gaseous CoBr by ωB97M(2)//PBE0-D3(BJ) => energy of the broken-symmetry singlet relative to the triplet 70.6 kJ/mol